Calculated properties

r2SCAN meta-GGA run on Y12Co6Sn [Im-3] finished: on-site magnetic moment m_Y = -0.13 Bohr magnetons, on-site magnetic moment m_Co = 0.97 Bohr magnetons
r2SCAN meta-GGA run on Ba7Ir(BO3)6 [R-3, #148] finished: on-site magnetic moment m_Ir = 0.48 Bohr magnetons
r²SCAN+rVV10 run on Gd2PtBr2 [R-3m, #166] finished: on-site magnetic moment m_Gd = 7.16 Bohr magnetons
r2SCAN meta-GGA run on FeRh4Pt5 [Pmmm] finished: on-site magnetic moment m_Fe = 3.41 Bohr magnetons